Computed values

formula & space group & case & method & remark & result & observed \\
\hline
BaSrHf2O6 & R3m & - & LDA (VWN) & - & calculated E$_g$ 3.59 eV & - \\
H$_4$Hg$_2$N$_2$BrCl & #25 & - & HSE06 & - & lattice constant a 4.506 Å; b-axis lattice constant 6.864 Å; c lattice constant 5.320 Å; ρ 5.536 g/cm3; average nearest-neighbour interatomic distance 1.526 Å; distance from hydrogen to the closest atom in its first coordination shell 1.022 Å & - \\
Sb$_2$Se$_3$ & - & two-dimensional (2D) nanosheet & PBEsol & doubtful: it relaxed to a cell whose proportions differ from the given one's by over 8% & E$_{vac}$ − E$_{VBM}$ 5.16 eV & - \\
Lu$_6$PdIn$_2$ & #189 & - & PBEsol & - & ΔE$_f$ -0.42 eV/atom & - \\
NiCo$_2$Si$_2$ & #51 & - & PET-OMat-S (machine-learned potential) & - & wavenumber of the lowest-lying optical phonon at the Brillouin zone centre (negative if imaginary) 42.13 cm-1 & - \\
W2MoS4Te2 & Cm & +2% uniaxial strain along [010], other dimensions held & r2SCAN+rVV10 & - & calculated E$_g$ 0.83 eV & - \\
TiRuAl$_5$ & #123 & under biaxial strain of -3% in the (001) plane, other dimensions fixed & PET-OMAD-S (machine-learned potential) & - & E$_{strain}$ 23.93 meV per atom; mean biaxial stress (tension positive) -8.662 GPa & - \\
LaAg2AlPb & I41/amd & - & r²SCAN & - & ΔE$_f$ -0.38 eV/atom & - \\
CrWN$_2$ & #8 & -1.5% (001) biaxial strain & HSE06 & - & calculated E$_g$ 0.00 eV & - \\
Li$_7$TaO$_6$ & #146 & - & HSE06 & - & calculated lowest direct band-gap energy E$_{dir}$ 6.363 eV; median photon energy hν for optical transitions 11.31 eV & - \\
TiSSe & I212121 & - & HSE06 & - & calculated lowest direct band-gap energy E$_{dir}$ 2.195 eV & - \\
InGaZnO$_4$ & #160 & - & MGGAC & - & calculated lowest direct band-gap energy E$_{dir}$ 1.964 eV & InGaZnO4 (R-3m): band gap 3.5 eV (single crystal) \\